At the B2GP-PLYP-D3(BJ)//ωB97X-D3(BJ) level, gaseous SiMe3(CF3) (name: trimethyl(trifluoromethyl)silane) (remark: not checked against measurements) shows an ionization energy without geometry relaxation of 11.18 eV and an ionization energy (adiabatic) of 9.76 eV.
According to CCSD(T)//ωB97X-D3(BJ), gaseous Li(OH) (name: hydroxolithium) (remark: not checked against measurements) has an ionization energy without geometry relaxation of 9.24 eV, an ionization energy (adiabatic) of 8.80 eV and an E(neutral) − E(anion) with both at the neutral equilibrium geometry of 0.20 eV.